{"compound": "NaNbF6", "space_group": "Fm-3m", "method": "HSE06 hybrid DFT", "theoretical least direct gap [eV]": 7.64}
{"compound": "calcite-type FeBO3", "method": "a study of an altermagnet's splitting in HSE06 (with r2SCAN+U's k-mesh correction)", "remark": "from a coarse k-mesh", "mean altermagnetic splitting in HSE06 [eV]": 0.068}